Computed values

ScZn8 (I4/mmm)
functional: DFT-r2SCAN
imaginary part of the interband dielectric function at 3 eV: 16
imaginary part of the interband dielectric function at 5 eV: 4.6

Ag2Au8Ga (C2/m)
functional: DFT-r2SCAN
imaginary part of the interband dielectric function at 0.5 eV: 125
imaginary part of the interband dielectric function at 0.75 eV: 72
imaginary part of the interband dielectric function at 1 eV: 36
imaginary part of the interband dielectric function at 1.25 eV: 19
imaginary part of the interband dielectric function at 1.5 eV: 11
imaginary part of the interband dielectric function at 2 eV: 5.8

Ag2AlGaLa4 (R-3m)
functional: DFT-r2SCAN
imaginary part of the interband dielectric function at 0.5 eV: 39
imaginary part of the interband dielectric function at 0.75 eV: 65
imaginary part of the interband dielectric function at 1 eV: 39
imaginary part of the interband dielectric function at 1.25 eV: 27
imaginary part of the interband dielectric function at 1.5 eV: 25
imaginary part of the interband dielectric function at 2 eV: 19

O6OsRb2Y (Fm-3m)
functional: DFT-r2SCAN
imaginary part of the interband dielectric function at 3 eV: 12
imaginary part of the interband dielectric function at 5 eV: 0.48

Sc2Rh3Al (Cmmm)
functional: DFT-r2SCAN
imaginary part of the interband dielectric function at 3 eV: 8.6
imaginary part of the interband dielectric function at 5 eV: 15

Au2Sn (I4/mmm)
functional: DFT-r2SCAN
imaginary part of the interband dielectric function at 3 eV: 12
imaginary part of the interband dielectric function at 5 eV: 4.7

Pd3Pt3In2 (Pmmm)
functional: DFT-r2SCAN
imaginary part of the interband dielectric function at 0.5 eV: 40
imaginary part of the interband dielectric function at 0.75 eV: 33
imaginary part of the interband dielectric function at 1 eV: 29
imaginary part of the interband dielectric function at 1.25 eV: 28
imaginary part of the interband dielectric function at 1.5 eV: 34
imaginary part of the interband dielectric function at 2 eV: 27

Pb2Y (Cmcm)
functional: DFT-r2SCAN
imaginary part of the interband dielectric function at 3 eV: 13
imaginary part of the interband dielectric function at 5 eV: 6.4

In7Sr2 (P-3m1)
functional: DFT-r2SCAN
imaginary part of the interband dielectric function at 0.5 eV: 96
imaginary part of the interband dielectric function at 0.75 eV: 65
imaginary part of the interband dielectric function at 1 eV: 40
imaginary part of the interband dielectric function at 1.25 eV: 40
imaginary part of the interband dielectric function at 1.5 eV: 32
imaginary part of the interband dielectric function at 2 eV: 19

AlB2Fe2 (P4/mbm)
functional: DFT-r2SCAN
imaginary part of the interband dielectric function at 3 eV: 15
imaginary part of the interband dielectric function at 5 eV: 11

Bi2InLa (P4/mmm)
functional: r2SCAN+rVV10
imaginary part of the interband dielectric function at 3 eV: 13
imaginary part of the interband dielectric function at 5 eV: 7.6

Ir5Ti4W (P4/mmm)
functional: DFT-r2SCAN
imaginary part of the interband dielectric function at 3 eV: 28
imaginary part of the interband dielectric function at 5 eV: 14